Simulation summary

According to r2SCAN+rVV10, Ca2SbBr (R-3m) has a net spin moment of 0.0 μ_B/atom.
According to r2SCAN, Ag2ZnI4 (silver tetraiodozincate) (I-42m) has a net spin moment of 0.0 μ_B/atom.
At the r2SCAN+rVV10 level, vacancy-ordered double perovskite rubidium hexachlorozirconate shows a net spin moment of 0.0 μ_B/atom.
According to r2SCAN+rVV10, Na2TiCl6 (sodium hexachlorotitanate) (Fm-3m) has a net spin moment of 0.0 μ_B/atom.
According to r2SCAN+rVV10, K2HfBr6 (Fm-3m) has a net spin moment of 0.0 μ_B/atom.